DFT results

Compound & Space group & Theory & ⟨d⟩ from the B site to its 4 NNs [Å] \\
\hline
In$_{5}$BP$_{4}$Sb$_{2}$ & Cm, #8 & r2SCAN & 2.239 \\